| Compound | Symmetry | System | Functional | Remark | Result |
|---|---|---|---|---|---|
| NaCu2S2 | R-3m | - | r²SCAN+rVV10 | - | formation energy -0.57 eV per atom |
| LiZr₂N₃ | No. 71 | - | HSE06 | - | calculated smallest direct band-gap energy E_g,dir 1.70 eV |
| Y₃Sc₆Tl₂PbC₃ | No. 12 | - | r2SCAN | - | atomic volume 20.4 Å³/atom |
| Ca3BN4 | P4/mmm | - | PBEsol | - | calculated band gap 0.00 eV |
| Sr₂CaMgSn₂ | No. 115 | - | HSE06 | - | calculated smallest direct band-gap energy E_g,dir 0.79 eV |
| CaGa₂I₄ | No. 65 | - | DD-RSH-CAM with spin-orbit coupling | - | calculated minimum direct energy gap less the fundamental gap with the dielectric-dependent range-separated hybrid DD-RSH-CAM 0.05 eV |
| niobium tetratelluride | No. 124 | - | r²SCAN+rVV10 | - | magnetization M 0.00 μ_B/atom |
| SmSbO4 | P21/c | - | HSE06 | 4f levels left out | calculated smallest direct band-gap energy E_g,dir 4.28 eV |
| Ga₃SbSe₂Br₂ | No. 44 | - | HSE06 | - | magnetization M 0.00 μ_B/atom |
| SrTl₂Sn | No. 123 | - | r2SCAN | - | magnetization M 0.00 μ_B/atom |
| MnZnB4 | Pbam | - | a learned potential, quasi-harmonic to first order, on a structure that the potential relaxed and DFT didn't | - | α_L (directional avg., 300 K, ML potential) 8.0 10⁻⁶/K; mean linear thermal expansion coefficient from 300 to 1000 K predicted by a machine-learning potential 10.1 10⁻⁶/K; Grüneisen parameter γ at 300 K (MLIP) 1.30; MLIP-predicted isochoric thermal pressure coefficient at 300 K 4.11 MPa/K; lattice thermal expansion coefficient (1/a)(da/dT) at 300 K with an ML potential -1.9 10⁻⁶/K; α_b (300 K, MLIP) 15.5 10⁻⁶/K |
| IrI2Cl | C2/m | - | r²SCAN+rVV10 | - | calculated band gap 1.42 eV |
| Na₄I₃Br | No. 221 | - | DD-RSH-CAM with spin-orbit coupling | - | calculated minimum direct energy gap less the fundamental gap with the dielectric-dependent range-separated hybrid DD-RSH-CAM 0.00 eV |
| Bi₂SeCl | No. 166 | temperature: 300, doping: 20 | a constant relaxation time in r²SCAN with spin-orbit coupling | - | CRTA Seebeck coefficient α at an n-type carrier density of 10²⁰ cm⁻³ and 300 K -135 μV/K; Seebeck coefficient at 300 K and a hole concentration of 10²⁰ cm⁻³ in the constant relaxation time approximation 144 μV/K |
| Ba₃SbF₄ | No. 123 | - | r²SCAN+rVV10 | - | ρ 5.22 g/cm^3; E_compound − E_competing phases 22 meV atom⁻¹; cohesive energy 5.08 eV per atom; Fermi-level density of states 0.13 per eV per atom |
| HgZn₄Te₅ | No. 82 | - | r²SCAN+rVV10 | - | formation energy -0.46 eV per atom |
| K₃NaH₄ | No. 221 | - | rev-vdW-DF2 | - | magnetization M 0.00 μ_B/atom |
| Ge₂SbTe₂I₃ | No. 160 | - | HSE06 | - | calculated smallest direct band-gap energy E_g,dir 1.51 eV |
| hexagonal La2O3 | P-3m1 | - | r2SCAN | - | effective hole mass m_h* along the direction of largest mass 4.37 m₀; separation ΔE between the top valence band and the next lower band at the hole band edge 0.37 eV; smallest splitting between the lowest and next conduction bands near the conduction band minimum 0.80 eV; closest approach in energy of the top valence band to the next lower band around the VBM 0.08 eV; energy of the lowest opposite-spin conduction state above the conduction band minimum 0.00 eV; absolute VBM offset between spin channels 0.00 eV |
| FeRu₃ | No. 194 | - | r2SCAN | - | net transport spin polarization along the majority-spin direction 31 %; ħω_p (minimum over directions) 5.15 eV; free-carrier plasma frequency along the direction where it is highest 5.92 eV; resistivity–mean free path product 8.4 10⁻¹⁶ Ω m²; best-axis ρλ product 7.4 10⁻¹⁶ Ω m²; ρλ along the worst axis 9.0 10⁻¹⁶ Ω m² |
| Sc(NH₂)₃ | No. 2 | - | r²SCAN+D3 | - | ρ 1.61 g/cm^3; E_compound − E_competing phases 58 meV atom⁻¹ |
| CsCo2As2 | I4/mmm | - | r2SCAN | - | intrinsic resistivity at 300 K 22.0 μΩ·cm |
| LuCuSeS | No. 156 | - | HSE06 | - | calculated band gap 2.27 eV |
| FrUTaO6 | P2/c | no spin | r2SCAN | - | shear modulus G 61.6 GPa; elastic modulus (E) 153 GPa |